According to HSE06, a neutral missing As atom (next to 4 Ga) in InGa₃N₂As₂ (No. 6) (supercell size: 32 atoms) has a N(E) within ~0.4 eV of E_F of 0.077 states/eV per atom.